[mBJ] barium lead hafnium oxide (Ba2PbHf3O9) in P4/mmm, No. 123, 4 GPa: computed minimum direct energy gap = 4.672 eV